The (10-10) surface of lithium rhodium sulfide (LiRhS2) (space group #164) (6.2 Å film) was studied in SCAN, where its IP equals 5.9 eV.
a (100)-oriented ordered Ba0.8Ca0.2F2 surface (space group #87) (9.5 Å film) was studied in HISS+SOC, where its IP equals 7.4 eV.
A two-dimensional crystal of SiBiTe3 (space group #148) (1 layer) was studied in r2SCAN+D3(BJ), where its IP equals 5.5 eV.
a (010)-oriented B4P2AsSb surface (space group #8) (8.4 Å film) was studied in PBEsol, where its IP equals 5.3 eV.